DFT results

formula, space group, system, theory, remark, result
Ga2O3 (amorphous), -, "Ga atom (neighbours O at 1.93, 1.96, 1.96, 2.01 and 2.23 Å; H at 1.64 Å; nearest metal Ga at 2.90 Å; 1.64 Å from the defect) at interstitial H (charge -1; as H on metal; nearest metals Ga at 1.6 Å, Ga at 2.0 Å, Ga at 2.7 Å, Ga at 2.9 Å and Ga at 2.9 Å)", r²SCAN ΔSCF, "not checked against measurements; a learned potential made the glass; usually not the lowest form at this charge; without the cell's charged background, about 0.2 eV higher per unit of positive charge", core-level Ga 2p binding-energy shift (relative to its element's mean in the defect-free film) -0.58 eV
amorphous In-Ga oxide (In:Ga = 1:5), -, "Ga atom (with a share of the trapped electrons; neighbours O at 1.85, 1.89 and 1.95 Å; nearest metal In at 2.53 Å; 4.82 Å from the defect) at interstitial H (charge -1; as a hydroxyl; nearest metals Ga at 2.2 Å, Ga at 2.4 Å, In at 2.7 Å, In at 3.0 Å and Ga at 3.2 Å)", HSE06 ΔSCF on r²SCAN geometries, "not checked against measurements; a learned potential made the glass; metals trap two of the electrons, and in HSE06 such forms are almost never as stable as charge +1; includes a lasting rearrangement of the glass; without the cell's charged background, about 0.2 eV higher per unit of positive charge", core-level Ga 2p binding-energy shift (relative to its element's mean in the defect-free film) -0.35 eV
amorphous phase of In-Ga-Zn-O with 1:3:6 cation stoichiometry, -, metal atom (of those within 4 Å) whose 1s level changes most at interstitial H (charge +1), LAK ΔSCF on r²SCAN geometries, "not checked against measurements; a learned potential made the glass; without the cell's charged background, about 0.2 eV higher per unit of positive charge; some sites include a lasting rearrangement of the glass", "core-level Ga 2p binding-energy shift (relative to its element's mean in the defect-free film, mean over 6 sites where that is Ga) 0.22 eV; core-level Ga 2p binding-energy shift (relative to its element's mean in the defect-free film, lowest of 6 sites where that is Ga) 0.04 eV; core-level Ga 2p binding-energy shift (relative to its element's mean in the defect-free film, highest of 6 sites where that is Ga) 0.46 eV"
amorphous In-Ga oxide (In:Ga = 1:1), -, "Ga atom (with a share of the trapped electrons; neighbours O at 1.88, 1.90 and 1.94 Å; nearest metal In at 2.86 Å; 1.31 Å from the defect) at an O vacancy (charge 0; the missing O was bonded to 2 In and 2 Ga; nearest metals Ga at 1.3 Å, In at 1.9 Å, In at 2.2 Å, Ga at 2.6 Å and Ga at 3.6 Å)", HSE06 ΔSCF on r²SCAN geometries, not checked against measurements; a learned potential made the glass, core-level Ga 2p binding-energy shift (relative to its element's mean in the defect-free film) -0.97 eV
polar-oriented GaN with Si3N4 overlayers, -, Ga atom (bonded to 3 N at 1.92 to 1.93 Å; 2.0 Å from the defect's centre; 5.9 Å into the GaN from the interface at the Ga face (0001) of GaN) at an N vacancy (charge +1; 6.0 Å into the GaN from the interface at the N face (000-1) of GaN) in a stack, r²SCAN ΔSCF on HSE06 geometries, atoms' shifts narrowly missed their lab check; one small model of the interface, core-level Ga 2p binding-energy shift (relative to the same atom without the defect) 0.55 eV
Al0.25Ga0.75N coherently grown on (0001)-oriented GaN, -, Ga atom (bonded to 4 N at 1.89 to 2.33 Å and 1 H at 1.94 Å; bonded to the added H; 4.3 Å into the Al0.25Ga0.75N from the interface at the N face (000-1) of GaN) at interstitial H (charge +1; 2.3 Å into the Al0.25Ga0.75N from the interface at the N face (000-1) of GaN) in a stack, PBEsol ΔSCF on HSE06 geometries, atoms' shifts narrowly missed their lab check; one small model of the interface; the alloy is an ordered stand-in, core-level Ga 2p binding-energy shift (relative to the same atom without the defect) 1.03 eV; initial-state part of the Ga 2p shift (relative to the same atom without the defect) 1.17 eV; final-state (screening) part of the Ga 2p shift (relative to the same atom without the defect) -0.14 eV
amorphous phase of In-Ga-Zn-O with 1:4:1 cation stoichiometry, -, "Ga atom (neighbours O at 1.93, 1.98, 2.00, 2.08 and 2.18 Å; H at 1.63 Å; nearest metal In at 3.12 Å; 1.63 Å from the defect) at interstitial H (charge -1; as H on metal; nearest metals Ga at 1.6 Å, Ga at 1.6 Å, Ga at 2.5 Å, Ga at 3.1 Å and Ga at 3.3 Å)", HSE06 ΔSCF on r²SCAN geometries, "not checked against measurements; a learned potential made the glass; usually not the lowest form at this charge; includes a lasting rearrangement of the glass; without the cell's charged background, about 0.2 eV higher per unit of positive charge", core-level Ga 2p binding-energy shift (relative to its element's mean in the defect-free film) -0.18 eV
amorphous phase of In-Ga-Zn-O with 2:3:1 cation stoichiometry, -, "Ga atom (neighbours O at 1.82, 1.83 and 1.86 Å; H at 1.64 Å; nearest metal Ga at 3.01 Å; 1.64 Å from the defect) at an O vacancy holding two H (charge +2; as one H on metal and a hydroxyl; the missing O was bonded to 1 In and 2 Ga; nearest metals Ga at 1.9 Å, In at 1.9 Å, Ga at 3.1 Å, Ga at 3.2 Å and Ga at 3.6 Å)", HSE06 ΔSCF on r²SCAN geometries, "not checked against measurements; a learned potential made the glass; includes a lasting rearrangement of the glass; without the cell's charged background, about 0.2 eV higher per unit of positive charge", core-level Ga 2p binding-energy shift (relative to its element's mean in the defect-free film) 0.39 eV
a-InGaZnO4 cooled at a rate of 3 × 10¹² K/s, -, "Ga atom (neighbours O at 1.77, 1.78 and 1.78 Å; nearest metal Ga at 3.05 Å; 2.4 Å from the defect) at an O vacancy (charge +2; the missing O was bonded to 1 In, 1 Ga and 1 Zn; nearest metals In at 2.1 Å, Ga at 2.4 Å, Zn at 2.7 Å, Ga at 3.6 Å and Ga at 3.7 Å)", r²SCAN ΔSCF, "not checked against measurements; a learned potential made the glass; includes a lasting rearrangement of the glass; without the cell's charged background, about 0.2 eV higher per unit of positive charge", core-level Ga 2p binding-energy shift (relative to its element's mean in the defect-free film) 1.56 eV
a-Al2O3-coated a-InGaZnO4, -, Ga atom (bonded to 4 O at 1.77 to 1.94 Å; 2.7 Å from the defect's centre; 0.5 Å into the amorphous InGaZnO4 from the interface) at an O vacancy (charge +2; 0.2 Å into the amorphous InGaZnO4 from the interface) in a stack, HSE06 ΔSCF, atoms' shifts narrowly missed their lab check; one small model of the interface; includes a wider rearrangement of the stack; not converged with the cell's size, core-level Ga 2p binding-energy shift (relative to the mean line inside the amorphous InGaZnO4 without the defect) 0.75 eV
amorphous In-Ga oxide (In:Ga = 2:1), -, "Ga atom (with a share of the trapped electrons; neighbours O at 1.93, 1.94, 2.02 and 2.04 Å; nearest metal In at 2.80 Å; 3.29 Å from the defect) at interstitial H (charge -1; as a hydroxyl; nearest metals Ga at 2.5 Å, In at 2.7 Å, In at 2.8 Å, In at 3.0 Å and In at 3.1 Å)", HSE06 ΔSCF on r²SCAN geometries, "not checked against measurements; a learned potential made the glass; it may ionize in a larger cell; metals trap two of the electrons, and in HSE06 such forms are almost never as stable as charge +1; includes a lasting rearrangement of the glass; without the cell's charged background, about 0.2 eV higher per unit of positive charge", core-level Ga 2p binding-energy shift (relative to its element's mean in the defect-free film) -0.60 eV
zinc blende gallium arsenide, -, "Cu–N complex (Cu_Ga–N_As), charge -2, atom: Ga with 1 N at 1.99 Å and 3 As at 2.52 Å, 2.0 Å from the defect", r²SCAN ΔSCF, "such values missed their lab check, which had only other elements; one k-point can split like atoms by about 0.3 eV", core-level Ga 2p binding-energy shift (relative to the perfect crystal) -0.31 eV; initial-state part of the Ga 2p shift (relative to the perfect crystal) -0.44 eV; final-state (screening) part of the Ga 2p shift (relative to the perfect crystal) 0.13 eV
amorphous GaZnO_x (Ga/Zn = 1/1), -, "Ga atom (with a share of the trapped electrons; neighbours O at 1.87, 1.90 and 1.93 Å; nearest metal Zn at 2.43 Å; 4.28 Å from the defect) at an O vacancy holding one H (charge -1; as H on metal; the missing O was bonded to 1 Ga and 3 Zn; nearest metals Zn at 1.7 Å, Zn at 1.9 Å, Ga at 2.2 Å, Zn at 2.6 Å and Ga at 3.2 Å)", HSE06 ΔSCF on r²SCAN geometries, "not checked against measurements; a learned potential made the glass; metals trap two of the electrons; without the cell's charged background, about 0.2 eV higher per unit of positive charge", core-level Ga 2p binding-energy shift (relative to its element's mean in the defect-free film) -1.01 eV
amorphous Ga-Zn oxide (Ga:Zn = 2:1), -, "Ga atom (with a share of the trapped electrons; neighbours O at 1.88, 1.93 and 1.98 Å; H at 2.05 Å; nearest metal Ga at 2.42 Å; 1.47 Å from the defect) at an O vacancy holding one H (charge -1; as H on metal; the missing O was bonded to 3 Ga; nearest metals Ga at 1.5 Å, Ga at 1.7 Å, Ga at 2.1 Å, Zn at 3.6 Å and Ga at 3.6 Å)", LAK ΔSCF on r²SCAN geometries, "not checked against measurements; a learned potential made the glass; metals trap two of the electrons; without the cell's charged background, about 0.2 eV higher per unit of positive charge", core-level Ga 2p binding-energy shift (relative to its element's mean in the defect-free film) -0.41 eV
Al2O3/Al0.25Ga0.75N(0001) stack, -, Ga atom (bonded to 1 F at 1.83 Å and 3 N at 1.92 to 1.93 Å; bonded to the added F; 1.1 Å into the Al0.25Ga0.75N from the interface at the Ga face (0001) of Al0.25Ga0.75N) at a Ga dangling bond (backed by three N) with added F (charge 0; 0.2 Å into the Al0.25Ga0.75N from the interface at the Ga face (0001) of Al0.25Ga0.75N) in a stack, PBEsol ΔSCF on HSE06 geometries, atoms' shifts narrowly missed their lab check; one small model of the interface; the glass has partly ordered, core-level Ga 2p binding-energy shift (relative to the mean line inside the Al0.25Ga0.75N without the defect) 0.46 eV; initial-state part of the Ga 2p shift (relative to the mean line inside the Al0.25Ga0.75N without the defect) 0.15 eV; final-state (screening) part of the Ga 2p shift (relative to the mean line inside the Al0.25Ga0.75N without the defect) 0.31 eV
amorphous phase of In-Ga-Zn-O with 3:2:1 cation stoichiometry, -, "Ga atom (neighbours O at 1.81, 1.82, 1.84 and 1.91 Å; nearest metal In at 2.98 Å), undefected host, quenched structure no. 8", LAK ΔSCF on r²SCAN geometries, not checked against measurements; a learned potential made the glass, core-level Ga 2p binding-energy shift (relative to its element's mean in the defect-free film) 0.00 eV
amorphous GaZnO_x (Ga/Zn = 5/1), -, "Ga atom (neighbours O at 1.82, 1.86 and 1.88 Å; H at 1.55 Å; nearest metal Ga at 3.14 Å; 1.55 Å from the defect) at an O vacancy holding one H (charge +1; as H on metal; the missing O was bonded to 3 Ga; nearest metals Ga at 1.8 Å, Ga at 2.3 Å, Ga at 3.1 Å, Zn at 3.1 Å and Ga at 3.5 Å)", LAK ΔSCF on r²SCAN geometries, "not checked against measurements; a learned potential made the glass; without the cell's charged background, about 0.2 eV higher per unit of positive charge", core-level Ga 2p binding-energy shift (relative to its element's mean in the defect-free film) 0.17 eV
amorphous In-Ga-Zn oxide (In:Ga:Zn = 1:1:4), -, "Ga atom (neighbours O at 1.81, 1.82, 1.85 and 1.87 Å; nearest metal Zn at 3.10 Å), defect-free, quenched sample 6", r²SCAN ΔSCF, not checked against measurements; a learned potential made the glass, core-level Ga 2p binding-energy shift (relative to its element's mean in the defect-free film) -0.40 eV
alpha-germanium, -, "Ga–Sb complex (Ga_Ge–Sb_Ge), at the measured lattice, charge 0, atom: Ga with 3 Ge at 2.41 Å and 1 Sb at 2.61 Å, part of the defect", PBEsol ΔSCF on r²SCAN geometries, "such values missed their lab check, which had only other elements; one k-point can split like atoms by about 0.3 eV", core-level Ga 2p binding-energy shift (relative to Ga on Ge's site at charge -1) 0.40 eV
amorphous phase of In-Ga-Zn-O with 1:3:2 cation stoichiometry, -, "Ga atom (neighbours O at 1.83, 1.84, 1.85 and 1.85 Å; nearest metal Zn at 2.90 Å; 2.33 Å from the defect) at an O vacancy (charge +2; the missing O was bonded to 1 In, 2 Ga and 1 Zn; nearest metals In at 2.0 Å, Ga at 2.3 Å, Zn at 2.4 Å, Ga at 2.4 Å and In at 2.7 Å)", HSE06 ΔSCF on r²SCAN geometries, "not checked against measurements; a learned potential made the glass; includes a lasting rearrangement of the glass; without the cell's charged background, about 0.2 eV higher per unit of positive charge", core-level Ga 2p binding-energy shift (relative to its element's mean in the defect-free film) 0.20 eV
amorphous phase of In-Ga-Zn-O with 1:2:1 cation stoichiometry, -, "Ga atom (neighbours O at 1.84, 1.86, 1.97 and 2.06 Å; H at 1.66 Å; nearest metal In at 3.20 Å; 1.66 Å from the defect) at an O vacancy with one H 3.9 Å away (charge -1; as H on metal; the missing O was bonded to 1 In, 2 Ga and 1 Zn; the metals nearest to the vacant site are Ga at 1.8 Å, In at 2.0 Å, In at 2.2 Å, Zn at 2.5 Å and In at 3.2 Å)", LAK ΔSCF on r²SCAN geometries, "not checked against measurements; a learned potential made the glass; the structure isn't a minimum in HSE06; metals trap two of the electrons, and in HSE06 such forms are almost never as stable as charge +1; without the cell's charged background, about 0.2 eV higher per unit of positive charge", core-level Ga 2p binding-energy shift (relative to its element's mean in the defect-free film) -0.36 eV
4H-SiC, P63mc, "Ga on Si's site next to interstitial C, 4H polytype, charge +1, on the Si site with 4 C at 1.89 to 1.90 Å and the C site with 4 Si at 1.89 Å, atom: Ga with 5 C at 1.95 to 2.47 Å, part of the defect", r²SCAN ΔSCF, "such values missed their lab check, which had only other elements", core-level Ga 2p binding-energy shift (relative to Ga on Si's site at charge -1) 1.52 eV; initial-state part of the Ga 2p shift (relative to Ga on Si's site at charge -1) 1.57 eV; final-state (screening) part of the Ga 2p shift (relative to Ga on Si's site at charge -1) -0.05 eV
polar-oriented Al0.25Ga0.75N with SiO2 overlayers, -, Ga atom (bonded to 3 N at 1.92 to 2.01 Å and 1 O at 2.06 Å; 1.6 Å from the defect's centre; 0.7 Å into the Al0.25Ga0.75N from the interface at the metal face (0001) of Al0.25Ga0.75N) at a Ga dangling bond (backed by three N) with added F (charge 0; at the interface at the metal face (0001) of Al0.25Ga0.75N) in a stack, HSE06 ΔSCF, atoms' shifts narrowly missed their lab check; one small model of the interface; the passivant doesn't stay bonded at the defect; the defect has rebonded away from its first site, core-level Ga 2p binding-energy shift (relative to the mean line inside the Al0.25Ga0.75N without the defect) 0.73 eV
polar-oriented Al0.25Ga0.75N with Si3N4 overlayers, -, Ga atom (bonded to 4 N at 1.91 to 1.94 Å; 1.9 Å from the defect's centre; 1.5 Å into the Al0.25Ga0.75N from the interface at the N face (000-1) of Al0.25Ga0.75N) at an N dangling bond (backed by three Ga) (charge 0; spin moment 1 μB; 1.0 Å into the Al0.25Ga0.75N from the interface at the N face (000-1) of Al0.25Ga0.75N) in a stack, HSE06 ΔSCF, atoms' shifts narrowly missed their lab check; one small model of the interface; the mean of any spin-split line, core-level Ga 2p binding-energy shift (relative to the mean line inside the Al0.25Ga0.75N without the defect) 0.29 eV
amorphous In-Ga oxide (In:Ga = 1:2), -, "Ga atom (with a share of the trapped electrons; neighbours O at 1.84, 1.95 and 2.05 Å; nearest metal Ga at 2.63 Å; 1.49 Å from the defect) at an O vacancy (charge 0; the missing O was bonded to 3 Ga; nearest metals Ga at 1.5 Å, Ga at 1.5 Å, Ga at 2.4 Å, Ga at 3.0 Å and Ga at 3.0 Å)", LAK ΔSCF on r²SCAN geometries, not checked against measurements; a learned potential made the glass, core-level Ga 2p binding-energy shift (relative to its element's mean in the defect-free film) -0.13 eV
amorphous In-Ga-Zn oxide (In:Ga:Zn = 5:1:3), -, "Ga atom (neighbours O at 1.79, 1.83, 1.83 and 1.87 Å; nearest metal Zn at 3.07 Å), defect-free, quenched sample 5", r²SCAN ΔSCF, not checked against measurements; a learned potential made the glass, core-level Ga 2p binding-energy shift (relative to its element's mean in the defect-free film) -0.40 eV
wurtzite gallium nitride, -, "Sr-for-Ga substitution (Sr_Ga), charge -1, atom: Ga with 4 N at 1.88 to 1.98 Å, 3.2 Å from the defect", r²SCAN ΔSCF, "such values missed their lab check, which had only other elements", core-level Ga 2p binding-energy shift (relative to the perfect crystal) -0.52 eV; initial-state part of the Ga 2p shift (relative to the perfect crystal) -0.48 eV; final-state (screening) part of the Ga 2p shift (relative to the perfect crystal) -0.04 eV
amorphous In-Ga-Zn oxide (In:Ga:Zn = 10:1:1), -, "Ga atom (neighbours O at 1.85, 1.85, 2.03 and 2.12 Å; H at 1.66 Å; nearest metal In at 3.04 Å; 1.66 Å from the defect) at an O vacancy holding two H (charge +2; as one H on metal and a hydroxyl; the missing O was bonded to 3 In and 1 Ga; nearest metals Ga at 1.8 Å, In at 2.2 Å, In at 2.5 Å, In at 2.8 Å and In at 3.6 Å)", LAK ΔSCF on r²SCAN geometries, "not checked against measurements; a learned potential made the glass; includes a lasting rearrangement of the glass; without the cell's charged background, about 0.2 eV higher per unit of positive charge", core-level Ga 2p binding-energy shift (relative to its element's mean in the defect-free film) 0.14 eV
3C-gallium phosphide, -, "S-for-P substitution (S_P), charge +1, atom: Ga with 3 P at 2.34 Å and 1 S at 2.45 Å, 2.5 Å from the defect", HSE06 ΔSCF on r²SCAN geometries, "such values missed their lab check, which had only other elements; one k-point can split like atoms by about 0.3 eV", core-level Ga 2p binding-energy shift (relative to the perfect crystal) 0.71 eV
zinc blende gallium antimonide, #216, "vacancy–H complex (v_Sb–H_i), charge 0, atom: Ga with 3 Sb at 2.61 Å, 3.1 Å from the defect", r²SCAN ΔSCF, "such values missed their lab check, which had only other elements; one k-point can split like atoms by about 0.3 eV; less sure, as charge may have moved towards the hole", core-level Ga 2p binding-energy shift (relative to the perfect crystal) 0.29 eV; final-state (screening) part of the Ga 2p shift (relative to the perfect crystal) -0.19 eV
amorphous InGaO_x (In/Ga = 3/1), -, "Ga atom (with a share of the trapped electrons; neighbours O at 1.86, 1.91 and 2.00 Å; nearest metal In at 2.85 Å; 3.43 Å from the defect) at an O vacancy holding one H (charge -1; as H on metal; the missing O was bonded to 2 In and 2 Ga; nearest metals Ga at 1.8 Å, In at 2.3 Å, In at 2.6 Å, Ga at 3.4 Å and Ga at 3.5 Å)", HSE06 ΔSCF on r²SCAN geometries, "not checked against measurements; a learned potential made the glass; the structure isn't a minimum in HSE06; it may ionize in a larger cell; metals trap two of the electrons, and in HSE06 such forms are almost never as stable as charge +1; includes a lasting rearrangement of the glass; without the cell's charged background, about 0.2 eV higher per unit of positive charge", core-level Ga 2p binding-energy shift (relative to its element's mean in the defect-free film) -0.91 eV
amorphous Al2O3 on β-Ga2O3(-201), -, Ga atom (bonded to 5 O at 1.83 to 2.17 Å; 3.6 Å from the defect's centre; 0.2 Å into the β-Ga2O3 from the interface) at interstitial H (charge +1; 0.5 Å into the amorphous Al2O3 from the interface) in a stack, PBEsol ΔSCF on HSE06 geometries, atoms' shifts narrowly missed their lab check; one small model of the interface; the glass has partly ordered, core-level Ga 2p binding-energy shift (relative to the mean line inside the β-Ga2O3 without the defect) 0.48 eV; initial-state part of the Ga 2p shift (relative to the mean line inside the β-Ga2O3 without the defect) 0.50 eV; final-state (screening) part of the Ga 2p shift (relative to the mean line inside the β-Ga2O3 without the defect) -0.02 eV